At the ωB97M-V/C-PCM//B3LYP-D4 level, the aqueous cleavage of the Ge-Ge bond of GeH3-GeH3 (a cluster model of germanium) by water (helped by H3PO4) (3 further explicit waters, etchant at 1 mol/L, direct path with no adduct) (remark: this method missed its lab check; the change with temperature is unreliable; ωB97M-V's barriers for Ge and SiGe are far above those from measured etch rates) shows a decadic logarithm of the Eyring–Polanyi rate per bond in s⁻¹ at 80 °C with etchant at 1 mol dm⁻³ of -17.6 and a decadic logarithm of the Eyring–Polanyi rate per bond in s⁻¹ at 160 °C with etchant at 1 mol dm⁻³ of -13.7.
According to CCSD(T)//ωB97X-D3(BJ), the gas-phase dissociative ionization e⁻ + YEt2(OH) → YEt2 + OH⁺ + 2 e⁻ (remark: not checked against measurements) has a reaction threshold energy from thermochemistry at 0 K of 18.54 eV.
According to r2SCAN-D4//ωB97X-D3(BJ), the gas-phase dissociative electron attachment e⁻ + Ga(OH)(Me-amd)2 → Ga(OH)(Me-amd)⁻ + Me-amd (Me-amd: N,N'-dimethylacetamidinato) (remark: not checked against measurements) has a reaction threshold energy from thermochemistry at 0 K of 2.26 eV.
According to HSE06 ΔSCF on r2SCAN geometries, the metal atom (of those within 4 Å) whose 1s level changes most at an O vacancy (charge +2) in amorphous oxide of In and Zn in the atomic ratio 1:3 (remark: not checked against measurements; a learned potential made the glass; without the cell's charged background, about 0.2 eV higher per unit of positive charge; some sites include a lasting rearrangement of the glass) has an avg. ΔBE(Zn 2p) (31 Zn sites, vs. mean Zn BE of the defect-free film) of 0.55 eV, a Zn 2p CLS (min. of 31 Zn sites, site BE minus average Zn BE in the defect-free film) of 0.03 eV, a Zn 2p chemical shift with respect to the average Zn 2p binding energy in the defect-free film, highest of 31 sites where that atom is zinc of 1.02 eV, an avg. ΔBE(Zn 2p) (18 sites bonded to 3 O, vs. mean Zn BE of the defect-free film) of 0.72 eV and an avg. ΔBE(Zn 2p) (13 sites bonded to 4 O, vs. mean Zn BE of the defect-free film) of 0.32 eV.
According to HSE, Ir incorporated on the Ga sublattice in wurtzite gallium nitride (charge 0, spin 1, about Cs symmetry, nucleus: Ga with 4 N at 1.94 to 1.96 Å, 3.22 Å from the atom with the most spin, mean of 2 alike) has an e²qQ/h for ⁶⁹Ga of 5.11 MHz, an EFG asymmetry (Vxx − Vyy)/Vzz of 0.68, a Voronoi spin population of the atom of 0.008 electrons, an atomic s spin population ρs (PAW sphere) of 0.003 electrons, a net p-electron spin within the atom's projector augmented-wave sphere of 0.005 electrons and an integrated d spin density inside the atomic PAW sphere of 0.001 electrons.
According to LAK on r2SCAN geometries, an O atom (bonded to 4 Ga; 2.83 Å from the defect) at an O vacancy holding one H (charge -1; as H on metal; the missing O was bonded to 1 In and 2 Ga; nearest metals Ga at 1.4 Å, Ga at 1.6 Å, In at 2.4 Å, Ga at 2.8 Å and Ga at 3.4 Å) in amorphous oxide of In and Ga in the atomic ratio 1:5 (remark: such values missed their lab check; a learned potential made the glass; metals trap two of the electrons, and in HSE06 such forms are almost never as stable as charge +1) has a ¹⁷O C_Q of 2.08 MHz.
According to transition-state theory with Eckart tunneling on PW6B95-D3(BJ)//ωB97X-D3(BJ), the gas-phase ligand exchange Ta(N(CH3)2)5 + BH3 → TaH(N(CH3)2)4 + BH2N(CH3)2 (remark: not checked against measurements; in ωB97M-V at 300 °C it's limited by collisions, so only an upper bound; overstated, as the saddle lies below the reactants) has a log10 of the high-pressure-limit rate constant (cm³ molecule⁻¹ s⁻¹) at 100 °C of -9.2, a log10 of the high-pressure-limit rate constant (cm³ molecule⁻¹ s⁻¹) at 200 °C of -9.2, a log10 of the high-pressure-limit rate constant (cm³ molecule⁻¹ s⁻¹) at 300 °C of -9.1 and a log10 of the high-pressure-limit rate constant (cm³ molecule⁻¹ s⁻¹) at 400 °C of -9.1.
According to LAK on r2SCAN geometries, a Zn atom (with a share of the trapped electrons; neighbours O at 1.94, 1.98 and 2.00 Å; nearest metal Zn at 2.50 Å; 1.76 Å from the defect) at an O vacancy with one H 3.9 Å away (charge -1; as H on metal; the missing O was bonded to 4 Zn; the metals nearest to the vacant site are Zn at 1.6 Å, Zn at 1.8 Å, Zn at 1.9 Å, Zn at 2.1 Å and Zn at 2.9 Å) in amorphous oxide of Ga and Zn in the atomic ratio 1:2 (remark: such values missed their lab check; a learned potential made the glass; it may ionize in a larger cell; metals trap two of the electrons, and in HSE06 such forms are almost never as stable as charge +1) has a ⁶⁷Zn quadrupolar coupling constant C_Q of 13.8 MHz and an electric-field-gradient (EFG) asymmetry η of 0.48.
At the optB88-vdW//rev-vdW-DF2 level, an adlayer of C2H5 on Al-terminated NiAl(100) (1.0 nm² cell) (remark: not checked against measurements; a forced packing, past saturation) shows a mean energy of formation per adsorbate from CH4(g) and H2(g) at 10.0 per nm² of 1.36 eV and a mean energy of formation per adsorbate from CH4(g) and H2(g) at 12.1 per nm² of 2.31 eV.
According to DD-PBE0 + transition-state theory with r2SCAN prefactors, interstitial H in amorphous In-Si oxide (In:Si = 14:1) (mean over samples) (remark: a learned potential made the glass; the activation energy is too high, to judge by measurements on In-Ga-Zn oxides) has a log10(D [cm²/s]) (q = +1, T = 100 °C) of -17.9, a log10(D [cm²/s]) (q = +1, T = 200 °C) of -14.4, a log10(D [cm²/s]) (q = +1, T = 300 °C) of -12.2 and a log10(D [cm²/s]) (q = +1, T = 400 °C) of -10.6.
At the r2SCAN+rVV10 level, (Zn, Hf)-codoped w-Al0.67Sc0.33N with Zn on 4.17% and Hf on 4.17% of cation sites (zero external stress, single Al28Sc16Hf2Zn2N48 SQS cell, lowest-lying free (unconstrained) switching path found, 48-f.u. cell) shows a cell volume per cation at the saddle point of 22.40 Å3, an axial ratio c/a of the saddle-point configuration of 1.268 and a calculated E_gap (at the transition state) of 1.84 eV.
According to r2SCAN+rVV10, a top Ba atom (originally bonded to 7 F) carrying 1 CO on BaF2(111) surface (A = 1.48 nm² per surface cell) has a net Bader charge on the Ba atom of 1.71 e, a summed ligand Bader charge of 0.00 e, an outward displacement of the Ba atom of 0.01 Å, a shortest Ba–surface bond length of 2.64 Å and a number of bonds still linking the Ba atom to the surface of 7.
At the r²SCAN level, an O atom (bonded to 1 In and 3 Zn; 3.42 Å from the defect) at interstitial H (charge -1; as a hydroxyl; nearest metals In at 2.3 Å, Zn at 2.4 Å, In at 2.5 Å, In at 2.7 Å and In at 2.9 Å) in amorphous In-Ga-Zn-O (In:Ga:Zn = 10:1:1) (remark: not checked against measurements; a learned potential made the glass; it may ionize in a larger cell; metals trap two of the electrons, and in HSE06 such forms are almost never as stable as charge +1; includes a lasting rearrangement of the glass; without the cell's charged background, about 0.2 eV higher per unit of positive charge; with the core hole its sign may differ) shows an initial-state O 1s core-level shift (CLS) from the mean O binding energy in the defect-free film of -0.05 eV and an O 1s binding energy shift in the initial-state approximation, relative to the same atom without the defect of 0.06 eV.
At the LAK on r2SCAN geometries level, a Ga atom (bonded to 5 O; 3.99 Å from the defect) at an O vacancy (charge 0; the missing O was bonded to 3 In and 1 Ga; nearest metals In at 1.7 Å, In at 2.0 Å, In at 2.4 Å, Ga at 2.4 Å and Ga at 3.4 Å) in amorphous In-Ga oxide (In:Ga = 1:1) (remark: such values missed their lab check; a learned potential made the glass) shows a ⁷¹Ga quadrupolar coupling constant C_Q of -16.0 MHz.
At the rev-vdW-DF2//r2SCAN+rVV10 level, SiF4 adsorbed on bare In0.5Ga0.5As(110) (coverage 0.69 per nm², intact) (remark: the same calculation in r2SCAN+rVV10 missed its lab check; the alloy is an ordered stand-in) shows an adsorbate binding energy Eb (more negative = stronger binding) of -0.27 eV.
According to HSE, an In atom (bonded to 1 N at 2.10 Å and 4 O at 2.14 to 2.18 Å; bonded to the added N; 0.1 Å into the amorphous InGaZnO4 from the interface) at an O vacancy with added N (charge 0; spin moment 1 μB; 1.8 Å into the amorphous SiO2 from the interface) in a stack of amorphous InGaZnO4 capped with amorphous SiO2 (model no. 2) (remark: one small model of the interface) has a q_In (IAO, ground state) of 1.19 e.
At the optB88-vdW//rev-vdW-DF2 level, TiBr4 adsorbed on Al-terminated γ-TiAl(110) precovered with 17.5 Al per nm² (lateral cell area: 1.37 nm²) (remark: the same calculation in rev-vdW-DF2 missed its lab check on clean surfaces) shows an adsorption energy ΔE_ads (exothermic negative) of -1.70 eV and a change in adsorbate binding energy from the clean surface (positive = weakened, negative = strengthened) of 0.72 eV.
According to GGA-PBEsol, the band of the symmetric N-H stretch of NH2 bonded to Si (the higher in wavenumber of 2 such; one mode per cell) at the reacting site after the step N-H* + SiMe3(NMe2) → N-SiMe3* + HNMe2 on amorphous Si3N4 with 4.3 NH2 and 4.3 NH per nm² (1.2 nm² cell) (remark: not checked against measurements; one small patch, and a learned potential made the glass; the product may have lower forms) has an IIR per cell (E ⊥ surface) of 0.2 km/mol.
At the r2SCAN+rVV10 with HSE06 band edges level, Au incorporated on the Mg sublattice in MgZnSe2 in P-4m2 (ordered alloy, under the most favorable growth conditions for the defect, Δμ_Au = 0 eV and Δμ_Mg = -2.77 eV relative to the elemental phases) (remark: not checked against measurements) shows a formation energy E_f of the defect with charge -1 for a Fermi level at the top of the valence band of 2.48 eV and a formation energy with the Fermi level at midgap of 1.01 eV.
At the r²SCAN level, an O atom (bonded to 2 In and 1 Ga at 1.82 to 2.19 Å) in amorphous In-Ga-Zn-O (In:Ga:Zn = 1:2:1) (pristine, quenched model 8) (remark: such values missed their lab check; a learned potential made the glass) shows a ¹⁷O C_Q of 5.27 MHz and an electric-field-gradient (EFG) asymmetry η of 0.54.
According to r2SCAN+rVV10, one He atom in Sc2O3 glass (at rest in the lowest-energy site of one cell, centered 2.48 Å from the nearest atom of the pristine glass, shortest contact He–Sc 2.49 Å) (remark: a learned potential made the glass) has a maximum guest harmonic frequency in the frozen-host approximation of 370 cm⁻¹, a harmonic wavenumber ν̃ of the 2nd highest guest mode in a rigid glass matrix of 310 cm⁻¹ and a 3rd highest harmonic normal-mode frequency of the gas species with the glass network fixed of 120 cm⁻¹.
According to rev-vdW-DF2, (CH3)3CNH2 on the (110) surface of molybdenum precovered with 2.9 (CH3)3CN species per nm² (lateral cell area: 1.75 nm²) (remark: this method missed its lab check on clean surfaces; the clean surface's cell may differ in width) has a change in adsorbate binding energy from the clean surface (positive = weakened, negative = strengthened) of 0.93 eV.
At the rev-vdW-DF2 level, the band of the antisymmetric deformation of CH3 bonded to In (4 modes per cell) at the reacting site after the step InMe3 → InMe2* + Me* on pristine Rh(111) (A_cell = 1.0 nm²) (remark: such values missed their lab check in r2SCAN+rVV10; the product may have lower forms) shows a mean harmonic wavenumber weighted by IR intensity of 1385 cm⁻¹.
At the HSE06 at r2SCAN's lattice level, Ga on As's site next to N on As's site in zinc-blende GaAs in F-43m (charge -1, Cs symmetry) (remark: the cell may be too small) shows an average distance between the defect N and its 4 neighbouring Ga atoms in a supercell of 64 lattice sites sampled at a single k-point of 2.062 Å.